Relaxed structures from a DFT study of perovskite NaTaO3; (110) film at +2% biaxial strain

They can include metastable forms, forms that only their symmetry keeps from distorting, and reference structures, such as a clean host or a free molecule. Many lattices were held, and may come from another functional. Learned potentials proposed many of the starting structures, and made any amorphous part.

A crystal, started in the perovskite structure (4 Na, 12 O and 4 Ta atoms), loosely relaxed in PBEsol while clamped as a (110) film:
20
Lattice="3.9112 -0.0578 -3.968 3.9112 -0.0578 3.9686 0.1142 -7.821 -0.0006" pbc="T T T"
O 3.984 -5.692 -2.131
O 5.584 -0.125 -2.128
O 6.147 -4.034 -1.724
O 3.925 -2.288 -1.723
O 2.179 -0.066 -1.724
Na 4.043 -4.085 -0.07
Na 3.977 -0.183 -0.069
Na 0.075 -0.117 -0.07
O 5.734 -6.18 0.041
O 2.219 -5.729 0.041
O 1.766 -2.211 0.041
O 6.073 -1.877 0.042
O 5.641 -4.035 1.84
O 3.927 -1.781 1.838
Ta 2.061 -5.957 1.952
Ta 5.965 -6.022 1.952
Ta 1.996 -2.054 1.952
Ta 5.915 -2.104 1.952
O 3.982 -6.198 2.245
Na 4.034 -4.093 3.899

A crystal, started in the perovskite structure (4 Na, 12 O and 4 Ta atoms), loosely relaxed in PBEsol while clamped as a (110) film:
20
Lattice="3.9081 -0.0572 -3.9827 3.9081 -0.0572 3.9539 0.1203 -7.8222 0.0288" pbc="T T T"
O 5.646 -3.993 -2.162
O 3.926 -1.726 -2.173
O 3.985 -6.203 -2.136
O 2.301 -3.934 -1.807
O 6.215 -7.902 -1.73
Na 4.08 -7.875 -0.105
Na 0.081 -0.012 -0.067
O 2.228 -6.068 0.037
O 5.748 -5.771 0.021
Na 3.957 -3.989 -0.014
Na 7.825 -4.02 0.015
O 5.668 -2.214 0.01
O 2.183 -1.801 0.024
Ta 5.946 -5.951 1.949
Ta 1.995 -1.978 1.949
Ta 5.887 -2.045 1.932
O 5.543 -0.083 1.852
Ta 2.054 -5.897 1.967
O 3.99 -5.637 2.212
O 3.927 -2.283 2.227

A crystal, started in the perovskite structure (NaTaO3), relaxed in PBEsol while clamped as a (110) film:
{"group": "Pna2_1", "cell": {"a": 5.612, "b": 5.428, "c": 7.937}, "sites": [["Na", "4a", 0.0201, 0.4967, 0.9871], ["O", "4a", 0.0097, 0.0524, 0.4951], ["O", "4a", 0.2131, 0.7123, 0.7195], ["O", "4a", 0.2166, 0.7138, 0.273], ["Ta", "4a", 0.0002, 0.9984, 0.2372]]}

A crystal, started in the perovskite structure (NaTaO3), relaxed in r2SCAN+rVV10 while clamped as a (110) film:
{"group": "Pna2_1", "cell": {"a": 5.579, "b": 5.387, "c": 7.889}, "sites": [["Na", "4a", 0.0282, 0.4946, 0.989], ["O", "4a", 0.0136, 0.0619, 0.4944], ["O", "4a", 0.2078, 0.7065, 0.7131], ["O", "4a", 0.2113, 0.7079, 0.277], ["Ta", "4a", 0.0003, 0.9986, 0.2384]]}

A crystal, started in the perovskite structure (NaTaO3), relaxed in LDA while clamped as a (110) film:
{"group": "Pna2_1", "cell": {"a": 5.549, "b": 5.356, "c": 7.847}, "sites": [["Na", "4a", 0.0276, 0.4961, 0.9904], ["O", "4a", 0.0142, 0.0614, 0.4933], ["O", "4a", 0.2066, 0.7046, 0.7123], ["O", "4a", 0.2086, 0.7055, 0.2757], ["Ta", "4a", 0.0002, 0.9992, 0.2403]]}
